Calculations on TaMn(110) surface [Pm-3m, No. 221] (thickness t = 8.6 Å) with r2SCAN yield a calculated band-gap energy of 0.0 eV. Calculations on a neutral C_Ga center in YFe2Ga2C [P4/mmm, No. 123] (simulation box of 24 atoms) with r2SCAN yield a spin polarisation in the vicinity of the Fermi level of -2.21 % and a maximum atom-resolved spin moment of 1.919 μ_B. With r2SCAN, we obtain for Fe4Ni5(100) surface [I4/mmm, No. 139] (thickness t = 3.8 Å) a surface energy σ of 2.5 J m-2. Calculations on a neutral Ti_Zn center in Sc2TiZnN [P4/mmm, No. 123] (simulation box of 30 atoms) with r2SCAN yield a mean radial shift ⟨Δr⟩ of the defect's first neighbours (negative if inward) of -0.025 Å and a maximum host-atom displacement of 0.194 Å. With r2SCAN, we obtain for the (11-20) surface of LaYBi2 [R-3m] (4.5 Å film) a surface energy σ of 0.8 J m-2. Calculations on a Zr_Nb center in 2H-NbSe2 (site fraction 1/8) with r2SCAN (remark: doubtful: it includes the strain energy of another functional's geometry) yield a ΔE_sub of -1.0 eV. Calculations on an Ag_V center in L10 VRh (site fraction 1/16) with WC yield a DOS within ~0.4 eV of EF of 1.103 states/eV per atom. With PET-OMat-S (machine-learned potential), we obtain for the (001) surface of WTaAs3 [C2/m] (8.0 Å film) a surface energy σ of 1.1 J m-2. With MACE-MPA-0 (machine-learned potential), we obtain for Pb3SnO6 [R-3, No. 148] a min. optical phonon freq. at Γ (imag. as negative) of 58.02 cm-1. With HSE06, we obtain for an Ag_Hg center in BeHg2Te3 [Cm, No. 8] (site fraction 1/12) a calculated width of the largest electronic gap close to EF of 1.138 eV and a calculated ε(lowest unoccupied) − ε(highest occupied) of 0.000 eV. Calculations on a neutral V_Rh center in Mg2Rh [I4/mmm, No. 139] (27-atom cell, Mg-rich growth conditions) with PET-OMat-S (machine-learned potential) yield a formation enthalpy of 0.4 eV. Calculations on Zr2RuRh [Amm2, No. 38] with r2SCAN yield a mass density of 9.005 g/cm³, an average nearest-neighbor distance ⟨dNN⟩ of 2.695 Å, an a-axis lattice constant of 4.442 Å, a lattice parameter b of 3.283 Å, a c-axis lattice parameter of 19.55 Å and a mean nearest-neighbour (NN) distance of rhodium for a coordination number of 11 of 2.928 Å. With HSE06, we obtain for IrNi3Cu2 [P-3m1, No. 164] (remark: doubtful) a formation energy per atom of 0.0 eV atom⁻¹. Calculations on a neutral Au vacancy in Cs4AuBr3 [Cmmm] (32-atom cell) with r2SCAN yield a total spin moment ms of the cell of 1 μ_B and a maximum atom-resolved spin moment of 0.022 μ_B. With PBEsol, we obtain for Y2PdGa2(010) surface [C2/m, No. 12] (thickness t = 4.3 Å) a work function Φ of 3.7 eV. With rMS-RPBEl, we obtain for a neutral Ca vacancy (next to 1 Al, 6 Ca and 7 Mg) in Ca6Mg5Al [C2/m] (24-atom cell, from the pure elements) (remark: doubtful: it includes the strain energy of another functional's geometry) a formation enthalpy of 0.7 eV.